Simulation summary

compound  space group  case  method  remark  E_f [eV]
Cd6SSe5  P31m  neutral S-on-Se antisite (site 1 of 2), 36-atom cell, from the pure elements  DFT-HSE06  -  -0.02
ordered PtSe₁.₅Te₀.₅  P3m1  neutral Se antisite on the Pt site (site 3 of 4), 36-atom supercell, elemental reference states  DFT-r2SCAN  doubtful: it includes the strain energy of another functional's geometry  1.95